compound; symmetry; case; functional; lattice constant a [Å]; lattice constant b [Å]; lattice constant c [Å]; mean distance from the doped site to its 12 nearest neighbours [Å]; change in volume per atom [%]
CoPt4; C2/m; Ag atom occupying a Pt lattice site, on 1 of 24 sublattice sites; DFT (r2SCAN); 8.692; 3.901; 6.140; 2.777; 0.350